[r2SCAN on HSE06 geometries] GaN (gallium nitride), N-Mn pair (N_i–Mn_Ga), charge 0, spin 5/2, about C1 symmetry, nucleus: Mn with 5 N at 1.89 to 2.07 Å, part of the defect and with the most spin (remark: transition-metal guests' couplings missed their lab check; a state with opposed spins is lower; not HSE06's ground state; the orbital term is left out, and may be large): isotropic ⁵⁵Mn hyperfine coupling a = -65.8 MHz, axial ⁵⁵Mn hyperfine coupling b (A∥ = a + 2b) = -18.3 MHz